Task: estimate the optPBE-vdW result for Y_Ta in cubic tantalum(IV) carbide (1 in 16).
Answer: density of states within about 0.4 eV of the Fermi level 0.326 states/eV per atom

Q: What does r²SCAN+D3(BJ) give for TaSn4S7Se3 (P3m1, #156)?
A: The lattice constant a is 3.648 Å and the lattice constant c is 30.15 Å.

Task: estimate the PBEsol+DMFT result for Pt_Fe in B2 iron monoaluminide (25% Pt) (remark: doubtful: the result may owe much to the strain of another method's geometry).
Answer: largest lasting moment of a d shell in the paramagnet 0.695 μB and largest instantaneous moment of a d shell 1.789 μB

Task: estimate the DFT-HSE06 result for ordered AlAs0.5Sb0.5 (I-42d, #122).
Answer: lattice constant a 5.928 Å and lattice constant c 11.81 Å

Task: estimate the PET-OMat-S (machine-learned potential) result for Zr_Sc in ScNi2P2 (P-3m1, #164) (1 in 6).
Answer: substitution energy -0.06 eV

Q: What does BEEF-vdW give for CaZnPtGe2 (I-4m2) (remark: doubtful: it includes the strain energy of another functional's geometry)?
A: The formation energy is -0.50 eV/atom.

Task: estimate the DD-RSH-CAM result for Sn3Ge5Se5Te3 (Cm, #8).
Answer: computed widest gap near the Fermi level 0.853 eV and computed gap between filled and empty levels 0.853 eV

Q: What does DFT-r2SCAN give for a (100) slab of Tl2ZnSiTe4 (I-42m, #121) (4.2 Å film)?
A: The surface energy is 0.23 J/m2.

Task: estimate the DFT (LDA) result for a (010) slab of Ga2SSe2 (Cm, #8) (7.5 Å film) (remark: doubtful: it includes the strain energy of another functional's geometry).
Answer: surface energy 0.53 J/m2

Q: What does DFT-r2SCAN give for Be6Hg2Mg3ZnTe12 (Cm, #8)?
A: The volume is 27.8 Å³/atom.

Q: What does DFT-r2SCAN give for Sb_Bi in NiPtBi2O8 (P2/m, #10) (1 in 4) (remark: doubtful)?
A: The substitution energy is -2.18 eV.

Q: What does r²SCAN+SOC give for Ag8Cu (R-3, #148) (remark: doubtful: it includes the strain energy of another functional's geometry)?
A: The formation energy is 0.04 eV/atom.

Q: What does DFT-PBEsol give for Ga_Al (site 4 of 5) in Pt3NiAl5 (P3m1, #156) (1 in 20)?
A: The lattice constant a is 4.141 Å, the lattice constant c is 10.07 Å, the mean distance from the doped site to its 10 nearest neighbours is 2.765 Å and the change in volume per atom is -0.004 %.

Task: estimate the MS-B86bl result for Rh_Ti in L12 TiIr3 (1 in 8).
Answer: substitution energy 3.35 eV

Q: What does mBEEF give for Ti3MoPt (Cmcm, #63)?
A: The computed band gap is 0.00 eV.

Task: estimate the DFT-HSE06 result for In_Ge (next to 4 Cu and 4 V) in ZrVCu2Ge4 (P4mm, #99) (1 in 16).
Answer: substitution energy 0.61 eV